Computed values

formula; space group; functional; remark; energy of formation [eV/atom]
Ta2NbC3; P-3m1; optB88-vdW; doubtful: it includes the strain energy of another functional's geometry; -0.7